Computed values

Task: estimate the HSE06 on r2SCAN geometries result for AlSb (F-43m) with C on 3.12% of the Sb sites (5.4×10²⁰ cm⁻³) (periodic array of neutral dopants, at the undoped r2SCAN+rVV10 lattice, no spin-orbit coupling) (remark: this method missed its lab check).
Answer: optical m* for p-type carriers 0.419 m_0 and unscreened free-carrier plasma energy 1.33 eV

Q: What does TASK on r2SCAN geometries give for GaAlAs2 (P-4m2) doped with magnesium to 6.8×10²⁰ cm⁻³ (6.25% of the gallium sites) (ordered alloy phase, periodic dopants in the neutral charge state, undoped r2SCAN lattice vectors, spin-orbit effects omitted) (remark: the same calculation in HSE06 missed its lab check)?
A: The optical m* for p-type carriers is 0.506 m_0 and the unscreened free-carrier plasma energy is 1.37 eV.

Q: What does HSE06 on r2SCAN geometries give for InAlP2 (space group P-4m2) with 12.5% of the Al atoms replaced by Cd (1.4×10²¹ cm⁻³) (ordered alloy phase, periodic dopants in the neutral charge state, undoped r2SCAN lattice vectors, spin-orbit effects omitted) (remark: this method missed its lab check; the band is ill-defined at some k-points; the mass is rough, as the band is strongly mixed)?
A: The optical m* for p-type carriers is 0.638 m_0 and the unscreened free-carrier plasma energy is 1.71 eV.